Simulation summary

* CuAu₃ (100) [Pm-3m]/SrBi₂Ta₂O₉ (100) [Cmc2₁] interface: r²SCAN+rVV10 with HSE06 band edges (remark: this method failed a lab check: a barrier's change between two metals on one substrate) Schottky barrier to the conduction band 0.78 eV, Schottky barrier to the valence band 2.96 eV
* MoPt2Si3 on Ge(111): r²SCAN with HSE06 band edges (remark: this method failed its lab check) Schottky barrier to the conduction band 0.65 eV, Schottky barrier to the valence band 0.00 eV
* Cu2As on α-Ga2O3(0001): r²SCAN with HSE06 band edges (remark: this method failed its lab check) Schottky barrier to the conduction band 1.45 eV, Schottky barrier to the valence band 3.18 eV
* SrGa₄ (112) [I4/mmm]/GdInO₃ (10-10) [P6₃cm] interface: r²SCAN+rVV10 with HSE06 band edges (remark: this method failed a lab check: a barrier's change between two metals on one substrate; 4f levels left out) Schottky barrier to the conduction band 0.33 eV, Schottky barrier to the valence band 3.21 eV
* NiSi on GaN(0001): r²SCAN with HSE06 band edges (remark: this method failed its lab check) Schottky barrier to the conduction band 1.14 eV, Schottky barrier to the valence band 2.02 eV
* Rh₂P/4H-SiC (0001) stack: r²SCAN with HSE06 band edges (remark: this method failed its lab check) Schottky barrier to the conduction band 1.37 eV, Schottky barrier to the valence band 1.77 eV
* MgIr₂/GaN (000-1) stack: r²SCAN with HSE06 band edges (remark: this method failed its lab check) Schottky barrier to the conduction band 1.65 eV, Schottky barrier to the valence band 1.50 eV
* P42/n Zr3Ge(100) on Pbca PdS2(001): r²SCAN+rVV10 with HSE06 band edges (remark: this method failed a lab check: a barrier's change between two metals on one substrate) Schottky barrier to the conduction band 0.33 eV, Schottky barrier to the valence band 0.58 eV
* Zr2Ga on β-Ga2O3(100): r²SCAN with HSE06 band edges (remark: this method failed its lab check) Schottky barrier to the conduction band 0.12 eV, Schottky barrier to the valence band 4.06 eV
* Ir (111) on MgSiN₂ (010): r²SCAN+rVV10 with HSE06 band edges Schottky barrier to the conduction band 3.16 eV
* ZrSi/c-BN (001) stack: r²SCAN with HSE06 band edges (remark: this method failed its lab check) Schottky barrier to the conduction band 3.22 eV, Schottky barrier to the valence band 2.56 eV
* TaCo₃/β-Ga₂O₃ (100) stack: r²SCAN with HSE06 band edges (remark: this method failed its lab check) Schottky barrier to the conduction band 0.83 eV, Schottky barrier to the valence band 3.36 eV